Calculated properties

| formula | case | theory | total net spin on boron atoms [electrons] | total net spin on carbon atoms [electrons] | total net spin on nitrogen atoms [electrons] |
|---|---|---|---|---|---|
| zinc blende BN | complex formed by a B vacancy and C on the N site, net charge -1, electron spin 1/2, roughly Cs local symmetry | PBEsol on HSE06 geometries | 0.02 | 0.02 | 0.96 |